DFT results

Compound	Symmetry	System	Method	Computed band-gap energy [eV]	experiment
HfTiC2	-	(100) film, film thickness ~10 Å, {110}-oriented with respect to the parent cubic axes, Nb in place of the outermost Ti	hybrid DFT (HSE06)	0.00	-
SiO2	R32	(10-10) surface, 4.6 Å film	HSE06@PBE	5.68	bulk SiO2 (quartz, P3121): band gap = 9.0 eV (approximate)